Simulation summary

Crystal & Symmetry & Theory & Result \\
\hline
Y2PtAs2 & P63mc & the RPA on formation and cohesion (on r2SCAN's orbitals) & RPA cohesive energy 5.42 eV atom⁻¹ \\
CoIr & P-6m2 & the RPA on formation and cohesion (on r2SCAN's orbitals) & RPA cohesive energy 5.81 eV atom⁻¹ \\
Rh(NO2)3 & R-3 & the RPA on formation and cohesion (on r2SCAN's orbitals) & RPA cohesive energy 3.63 eV atom⁻¹; E_f (RPA) -0.16 eV atom⁻¹ \\
LiZn2ScS4 & Pmn21 & the RPA on formation and cohesion (on r2SCAN's orbitals) & RPA cohesive energy 3.70 eV atom⁻¹; E_f (RPA) -1.39 eV atom⁻¹ \\